Calculated properties

* cubic Sc2O3 in Ia-3, Mg on Sc's site next to a vacancy of Sc, in its lowest form at each charge: DD-r²SCAN (remark: the spin is unsure; its two charges lie on unlike sites or axes; not checked against measurements) transition level ε(−/0) measured from the VBM 2.02 eV, ∂(ε(0/-1) − E_VBM)/∂P 0 meV/GPa, pressure coefficient of the depth of the (0/-1) charge transition level below the conduction band edge 8 meV/GPa
* a-InZnO (In:Zn = 5:1), O atom (bonded to 3 In and 1 Zn; 2.83 Å from the defect) at interstitial H (charge -1; as H on metal; nearest metals Zn at 1.7 Å, In at 1.9 Å, In at 2.3 Å, In at 3.1 Å and In at 3.4 Å): r²SCAN (remark: such values missed their lab check; a learned potential made the glass; usually not the lowest form at this charge) C_Q (e²qQ/h) of ¹⁷O -1.68 MHz, EFG asymmetry parameter η 0.33
* OH-terminated α-Al2O3(0001) with a bridging OH density of 15.3 nm⁻², ordered monolayer of the aminosilane C10H12F5NSi (O-H* + R-SiMe2(NMe2) → O-SiMe2R* + HNMe2, R = pentafluorophenyl): rev-vdW-DF2 (remark: not checked against measurements; a small difference, which magnifies errors) energy change per molecule added on taking the packing density from 2.04 to 2.56 per nm² (negative if energy is released) 1.0 eV
* the aqueous cleavage of the Si-O bond of SiF3-OSi(OH)3 (a cluster model of SiO2) by water (helped by HF), 3 further explicit waters, etchant at 1 mol/L, associative path: PBE0-D3(BJ)/SMD//B3LYP-D4 (remark: this method missed its lab check; the change with temperature is unreliable; another of the molecules may react from a side branch more easily) per-bond log10 TST rate (rate in s⁻¹) for 1 M etchant at T = 80 °C 5.3
* monoclinic ZrO2 in P21/c, N on O's site next to N on O's site, charge +2, spin 1, on the O site with 3 Zr at a mean 2.09 Å and the O site with 3 Zr at a mean 2.09 Å, about C1 symmetry: r²SCAN on HSE06 geometries (remark: the ground state is unsure) net spin magnetization summed over all N sites 1.54 electrons, net spin magnetization summed over all O sites 0.22 electrons, net spin magnetization summed over all Zr sites 0.24 electrons
* adsorbate-free Cu(111), C atom (bonded to 3 H and N; one of 2 alike) of intact adsorbed SiH3(NMe2), coverage 1.14 per nm²: PBEsol ΔSCF on r²SCAN+rVV10 geometries (remark: not checked against measurements) core-level C 1s binding-energy shift (relative to C bonded to 3 H and N in gaseous SiH3(NMe2), after adding the adsorbate-free surface's work function) -1.01 eV
* amorphous HfF4, ligand transfer F* + B(CH3)3 → CH3* + BF(CH3)2, which hands CH3 to a top Hf atom (originally bonded to 6 F), 1.39 nm² cell: transition-state theory on RPBE//r²SCAN+rVV10 (remark: r2SCAN+rVV10 missed its lab check on barriers; a lower path may exist; one site of one small amorphous model) log10(rate/s⁻¹) per free site, from the gas at 1 Torr and 150 °C -17.0, log10(rate/s⁻¹) per free site, from the gas at 1 Torr and 250 °C -13.9, log10(rate/s⁻¹) per free site, from the gas at 1 Torr and 350 °C -11.8
* surface-hydroxylated m-HfO2(-111) (2.3 OH_t and 2.3 OH_br per nm²), surface Hf atom (bonded to 6 O, and to I of the adsorbate; 1.8 Å below the adsorbate-free surface's top heavy atom; one of 2 alike) beside reacted SiI4 (split into I3Si (on Hf and O) and I (on Hf)), coverage 0.76 per nm²: PBEsol ΔSCF on r²SCAN+rVV10 geometries (remark: its lab check passed, but had no case like this; its calibration, in a metal, may not carry over; other products may be lower; less sure for a transition metal in a compound) BE(Hf 4f7/2) relative to E_vac of the surface prior to adsorption (single-line experimental calibration) 20.95 eV
* vacant In site near the interface of Al2O3 with In-terminated InP(001), 1.2 Å into the InP from interface 1, the upper cation-terminated (001) face of InP against Al2O3, at a site bonded to 2 O + 2 P: r²SCAN (remark: one site in one model; a metastable level in HSE06; the defect moves or rebonds away from this site; the same calculation in HSE06 missed its lab check) 0/-1 trap level above the InP valence band edge 0.70 eV
* Ga_Hf near the a-HfO2/a-In3GaZn2O8 interface, 1.4 Å into the amorphous HfO2 from interface 1, at a site bonded to 6 O: r²SCAN (remark: one site in one model; shallow levels aren't counted) charge state stable throughout the band gap of amorphous In3GaZn2O8 -1 e
* TaN in P-6m2, no. 187, sodium impurity atoms dissolved, rich limits set by the pure elements or spontaneous vacancies, ignoring other compounds: RPBE on r²SCAN geometries (remark: the same calculation in r2SCAN missed its lab check; a structure wasn't relaxed in its final electronic state; this route is in doubt) equilibrium activation energy for diffusion by the Ta vacancy mechanism, relative to its most stable site (Ta-rich limit) 5.29 eV, equilibrium E_a for Ta-vacancy-assisted diffusion from the ground-state site, N-rich 3.40 eV
* rhombohedral Bi2Se3 in R-3m, Fe on Bi's site: HSE06 (remark: spin-orbit coupling matters here, and is left out; less sure for a partly filled d or f shell; this method missed its lab check) transition level ε(−/0) measured from the VBM 0.23 eV, transition level ε(−/0) measured down from the CBM 0.60 eV